Computed values

We ran BEEF-vdW on Ge_Cu in chalcopyrite CuAlS2 in I-42d, #122 (1 in 10) (remark: doubtful: it includes the strain energy of another functional's geometry) and found that its substitution energy is 2.95 eV.
When W_Ti in Zr2TiC3 in I4/mmm, #139 (1 in 5) is calculated with r2SCAN, the substitution energy is 1.39 eV.
When Ir_Hf in Hf2S in P6_3/mmc, #194 (1 in 16) is calculated with r2SCAN, the substitution energy is 0.70 eV.
We ran PBEsol on Ag_Cu in MgCu2In in P6_3/mmc, #194 (1 in 12) and found that its substitution energy is -0.01 eV.
We ran LDA on Sn_Ga in In2GaSb3 in C2/m, #12 (1 in 4) (remark: doubtful: it includes the strain energy of another functional's geometry) and found that its substitution energy is -0.07 eV.
We ran r2SCAN on Sb_Ti in Ti2GeO6 in P4_2/mnm, #136 (1 in 8) and found that its substitution energy is 5.86 eV.
We ran HSE06 on Ga_As (site 2 of 2) in Sc8As3Se4 in C2/m, #12 (1 in 6) (remark: doubtful: it includes the strain energy of another functional's geometry) and found that its substitution energy is 2.12 eV.
When Cd_Sr in Sr2SnO4 in P4_2/ncm, #138 (1 in 8) is calculated with r2SCAN, the substitution energy is 4.32 eV.
When Eu_Ba in BaAuZn2Ga in I4mm, #107 (1 in 5) is calculated with HSE06, the substitution energy is -0.08 eV.
When Sb_Ga in 3R-AgGaO2 (1 in 7) is calculated with HSE06 (remark: doubtful: it includes the strain energy of another functional's geometry), the substitution energy is 3.56 eV.
When Al_Zn in YInZnS3 in Cmcm, #63 (1 in 6) is calculated with r2SCAN, the substitution energy is 0.61 eV.
We ran r2SCAN on Sb substituting for W in TiW2NbSe8 in P-6m2 (1 in 8) (remark: doubtful: it includes the strain energy of another functional's geometry) and found that its substitution energy is 3.88 eV.
When Cl_S in a sheet of ordered MoS0.5SeTe0.5 (1 in 6) is calculated with r2SCAN+D3(BJ)-ATM (remark: doubtful), the substitution energy is 1.24 eV.
We ran PBEsol on As_O (2-fold site) in PdHgRh2O6 in Cmmm, #65 (1 in 18) and found that its substitution energy is 2.52 eV.
When Pb substituting for Pt in A15 V3Pt in Pm-3n (1 in 8) is calculated with HSE06, the substitution energy is 2.98 eV.
When Bi_Si (5-fold site) in CaCu4Si3 in P4/mmm, #123 (1 in 12) is calculated with SevenNet-0 (machine-learned potential), the substitution energy is 0.88 eV.